Simulation summary

A surface Hf atom (bonded to 6 O and H, and to C of the adsorbate; 1.5 Å below the adsorbate-free surface's top heavy atom) beside intact adsorbed HfCp(NMe2)3 on clean (-111)-oriented monoclinic HfO₂ surface (surface coverage 0.76 nm⁻²) was studied in PBEsol ΔSCF on r²SCAN+rVV10 geometries (remark: its lab check passed, but had no case like this; its calibration, in a metal, may not carry over; less sure for a transition metal in a compound), where its core-level Hf 4f7/2 binding energy (from the vacuum level of the adsorbate-free surface, calibrated to one measured line) equals 21.22 eV.